With r2SCAN+D3(BJ), we obtain for a (100) slab of ordered Cd0.6Hg0.4Te (space group Imm2, no. 44) (film 4.6 angstroms in thickness) a calculated band gap E_g of 1.99 eV. Calculations on a (100) slab of Hg2ZnTe3 (space group I-4m2, no. 119) (film 11.2 angstroms in thickness) with HSE06 yield a calculated band gap E_g of 1.32 eV. With HSE06, we obtain for the (100) surface of NbCu2 (space group I4/mmm) (5.4 Å film) a calculated band gap E_g of 0.00 eV. Calculations on a (110)-oriented film of IrPtGe4 (about 8 Å thick, with ruthenium in place of the outermost iridium) with HSE06 yield a calculated band gap E_g of 0.00 eV. Calculations on a (110) slab of MoRh3Zn2 (space group P4/mmm, no. 123) (film 4.0 angstroms in thickness) with optB88-vdW yield a calculated band gap E_g of 0.00 eV. Calculations on a (101) slab of Mn2GeSe4 (space group I-42m, no. 121) (film 15.2 angstroms in thickness) with PBEsol+DMFT (remark: not the ground state) yield a calculated band gap E_g of 2.19 eV. With r2SCAN+D4, we obtain for a (110) slab of BaSiF6 (space group Fm-3m, no. 225) (film 15.1 angstroms in thickness) a calculated band gap E_g of 6.01 eV. Calculations on a two-dimensional crystal of InAlS3 (space group Cmc21, no. 36) (3L) with HISS yield a calculated band gap E_g of 3.72 eV.